Within r2SCAN ΔSCF on r2SCAN+rVV10 geometries, a surface F atom (bonded to Hf; 0.5 Å below the adsorbate-free surface's top heavy atom) beside intact adsorbed BuSH on fluorinated monoclinic HfO2(-111), with 18.3 F per nm² (coverage 0.76 per nm²) (remark: its lab check passed, but had no case like this; the surface is metastable, as it has a lower form; a bond of the surface opens) is found to have a core-level F 1s binding energy (from the vacuum level of the adsorbate-free surface, calibrated to one measured line) of 691.16 eV.

An F atom (bonded to Si of the surface) of reacted XeF2 (split into Xe (with no bond to the surface), CH3F (with CH3 from the slab, with no bond to the surface) and F (on Si)) on Si(111), with one CH3 on each top Si atom (coverage 0.87 per nm²) was studied in r2SCAN ΔSCF on r2SCAN+rVV10 geometries (remark: its lab check passed, but had no case like this; other products may be lower), where its core-level F 1s binding energy (from the vacuum level of the adsorbate-free surface, calibrated to one measured line) equals 689.49 eV.